DFT results

crystal & symmetry & method & formation energy from the elements [eV/atom] & experiment \\
\hline
Bi4Ta18O13 & P4/mmm & r²SCAN & -1.5 & - \\
ThSi2-type BaGe2 & I41/amd & r²SCAN & -0.6 & - \\
niobium dioxide & P2$_1$/c & r²SCAN & -2.8 & NbO2 (I41/a): formation enthalpy -795 kJ/mol (298 K) \\
Cd$_2$PI & P4$_1$2$_1$2 & r²SCAN & -0.4 & - \\